HSE06@PBE run on Zn5MgO6 [R3], (0001) biaxial strain, ε = +2% finished: calculated electronic band gap = 2.78 eV
MACE-MPA-0+D3(BJ) (machine-learned potential) run on AlGa3O6 [Cm], (010) biaxial strain, ε = -1.5% finished: E_strain = 5.359 meV atom⁻¹, mean in-plane stress σ∥ (positive = tensile) = -5.649 GPa
optB88-vdW run on Ba2Bi2Te5 [P-3m1] finished: heat of formation = -0.67 eV/atom
DFT-PBE run on Zn6PAs3 [R-3m] finished: volume per atom = 20.7 Å^3/atom